r2SCAN gives orthorhombic ScHfAu4Si2 [#38] a maximum first-shell bond length around silicon of 2.975 Å.
r2SCAN gives triclinic Si6CSn4Ge [#1] (at 6 GPa) a maximum first-shell bond length around silicon of 2.595 Å and a relative volume change of -6.476 %.
r2SCAN gives monoclinic Cu2SiSe3 [#9] (+1.5% biaxial strain in the (010) plane) a maximum first-shell bond length around silicon of 2.435 Å and a strain perpendicular to the (010) plane of -1.053 %.
r2SCAN gives monoclinic Sc2Nb2Fe2SiGe3 [#8] (+1.5% biaxial strain in the (100) plane) a maximum first-shell bond length around silicon of 2.791 Å and a strain perpendicular to the (100) plane of -1.109 %.
HSE06 predicts that monoclinic barium orthosilicate [#11] (-2.4% biaxial strain in the (100) plane) has a maximum first-shell bond length around silicon of 1.639 Å and a strain perpendicular to the (100) plane of 2.236 %.
r2SCAN predicts that orthorhombic MnCoSi [#62] (+2% uniaxial strain along [010]) has a maximum first-shell bond length around silicon of 2.583 Å and an average Poisson strain of -0.592 %.
r2SCAN predicts that triclinic ZrTiSi4 [#2] has a maximum first-shell bond length around silicon of 2.918 Å.